First-principles data

With DFT (r2SCAN), we obtain for IrK₂Rb₂O₄ (C2/m) an average net Bader charge per Rb atom of 0.82 e, an average net Bader charge per K atom of 0.82 e, an average net Bader charge per Ir atom of 1.34 e and an average net Bader charge per O atom of -1.16 e.

With hybrid DFT (HSE06), we obtain for Cu3Zn(OH)6Cl2 (R-3m) a calculated direct band gap of 3.92 eV.

With DFT (r2SCAN), we obtain for Zn₂VTi₅ (I4/mmm) a shortest Ti–Ti distance of 2.74 angstrom, a nearest-neighbour Ti–V distance of 2.74 angstrom and a shortest Zn–Zn distance of 2.74 angstrom.

Calculations on Au₃NiLa₄ (Pmm2) with DFT (r2SCAN) yield an average net Bader charge per La atom of 1.41 e, an average net Bader charge per Ni atom of -1.19 e and an average net Bader charge per Au atom of -1.48 e.